First-principles data

| crystal | space group | functional | B_0 [GPa] |
|---|---|---|---|
| Ru2Co3 | Immm | DFT-PBEsol | 256 |
| monoclinic Ta3Hf2Sb4 | No. 8 | PET-MAD-S 1.6 (machine-learned potential) | 106 |
| PbCdSn2Te4 | C2/m | DFT-PBEsol | 48 |
| IrPt7Ni2 | Cm | SevenNet-l3i5 (machine-learned potential) | 160 |
| Ca2Mn2CuNiAs4 | I212121 | PET-OMat-S (machine-learned potential) | 66 |
| Hf2ScRu4In | P2/m | DFT-PBEsol | 193 |
| triclinic AlZnAgSe3 | No. 1 | PET-OMAD-S (machine-learned potential) | 60 |
| double perovskite MoNiBa2O6 | No. 225 | DFT-PBEsol | 148 |
| cubic Al2Sc6N | No. 225 | DFT-PBEsol | 83 |
| MoMnIrSi | F-43m | SevenNet-l3i5 (machine-learned potential) | 220 |
| monoclinic Cu7Pd5 | No. 12 | EAM (force field) | 140 |
| MnCo4Al5 | P4/mmm | DFT-PBEsol | 182 |
| monoclinic BiGaCdTe | No. 8 | DFT-r2SCAN | 41 |
| Fe3SnGe | R-3m | PET-OMat-S (machine-learned potential) | 106 |
| orthorhombic RhLuNaSb | No. 44 | DFT-r2SCAN | 97 |
| hexagonal RhZrAs | No. 189 | DFT-PBEsol | 191 |
| rhombohedral Bi8AuNi3 | No. 148 | DFT-PBEsol | 81 |
| monoclinic AuScCaTe3 | No. 11 | DFT-PBEsol | 44 |
| Y2PtAg | P4/mmm | PET-OMAD-S (machine-learned potential) | 87 |
| Ca4ZnO5 | I4 | DFT-PBEsol | 115 |
| monoclinic ZnMg2O3 | No. 10 | SevenNet-l3i5+D3(BJ) (machine-learned potential) | 161 |
| orthorhombic CaSrSe2S2 | No. 30 | SevenNet-l3i5 (machine-learned potential) | 44 |
| tetragonal ZrCo2Ge2 | No. 139 | MACE-MPA-0 (machine-learned potential) | 177 |
| cubic Cd4RhY | No. 216 | DFT-r2SCAN | 93 |